According to DD-PBE0 on HSE06 geometries, a B-for-Si substitution adjacent to a C interstitial in 4H-SiC (4H polytype, charge 0, spin 1/2, on the hexagonal site of Si, about Cs symmetry, nucleus: B with 3 C at 1.46 to 1.58 Å, part of the defect, 1.46 Å from the atom with the most spin) has an isotropic hyperfine parameter a for ¹¹B of -22.3 MHz, a dipolar hyperfine coupling T of ¹¹B (A∥ = a_iso + 2T) of -1.64 MHz, a ¹¹B quadrupolar coupling constant C_Q of 5.25 MHz and a spin density integrated over the atom's Voronoi cell of -0.003 electrons.
At the DD-PBE0 on HSE06 geometries level, a vacant N site adjacent to an interstitial H atom in h-BN (at the measured lattice, charge +1, spin 1/2, about Cs symmetry, nucleus: B with 2 N at 1.39 to 1.40 Å, with the most spin, mean of 2 alike) (remark: this charge is never the stable one) shows an isotropic hyperfine parameter a for ¹¹B of 148 MHz, a dipolar hyperfine coupling T of ¹¹B (A∥ = a_iso + 2T) of 17.7 MHz, a ¹¹B quadrupolar coupling constant C_Q of -4.20 MHz and a spin density integrated over the atom's Voronoi cell of 0.309 electrons.
According to HSE, B on Si's site next to interstitial Mn in diamond cubic Si (space group Fd-3m) (charge +1, spin 5/2, about C3v symmetry, nucleus: B with 4 Si at 2.09 to 2.18 Å and 1 Mn at 2.21 Å, part of the defect, 2.21 Å from the atom with the most spin) (remark: in a test radical the isotropic part was over 25% off the all-electron value) has an isotropic hyperfine parameter a for ¹¹B of -5.92 MHz and a dipolar hyperfine coupling T of ¹¹B (A∥ = a_iso + 2T) of 0.88 MHz.
At the HSE level, a B-for-Ga substitution adjacent to a vacant Ga site in wurtzite GaN (space group P63mc) (charge -1, spin 1, about C1 symmetry, nucleus: B with 4 N at 1.60 to 1.66 Å, part of the defect, 1.6 Å from the atom with the most spin) (remark: in a test radical the isotropic part was over 25% off the all-electron value) shows an isotropic hyperfine parameter a for ¹¹B of -11.5 MHz and a dipolar hyperfine coupling T of ¹¹B (A∥ = a_iso + 2T) of 1.41 MHz.
At the HSE level, a B-for-Si substitution adjacent to a B-for-Si substitution in beta-Si3N4 (charge -1, spin 1/2, about Cs symmetry, nucleus: B with 4 N at 1.56 to 1.73 Å, part of the defect, 1.73 Å from the atom with the most spin) (remark: in a test radical the isotropic part was over 25% off the all-electron value) shows an isotropic hyperfine parameter a for ¹¹B of -16.8 MHz and a dipolar hyperfine coupling T of ¹¹B (A∥ = a_iso + 2T) of 1.84 MHz.
According to PBEsol on HSE06 geometries, a B-for-Si substitution adjacent to a B-for-Si substitution in alpha-quartz SiO2 (space group P3221) (charge -1, spin 1/2, about C1 symmetry, nucleus: B with 4 O at 1.42 to 1.61 Å, part of the defect, 1.61 Å from the atom with the most spin) has an isotropic hyperfine parameter a for ¹¹B of -12.5 MHz, a dipolar hyperfine coupling T of ¹¹B (A∥ = a_iso + 2T) of 2.38 MHz, a ¹¹B quadrupolar coupling constant C_Q of 1.03 MHz and a spin density integrated over the atom's Voronoi cell of -0.010 electrons.
At the r2SCAN on HSE06 geometries level, B on Hf's site in monoclinic HfO2 (space group P21/c) (charge +1, spin 1, about C1 symmetry, nucleus: B with 3 O at 1.36 to 1.40 Å and 1 Hf at 2.55 Å, part of the defect, 3.08 Å from the atom with the most spin) (remark: a lower, rearranged state exists; in a test radical the isotropic part was over 25% off the all-electron value) shows an isotropic hyperfine parameter a for ¹¹B of -0.23 MHz and a dipolar hyperfine coupling T of ¹¹B (A∥ = a_iso + 2T) of -0.29 MHz.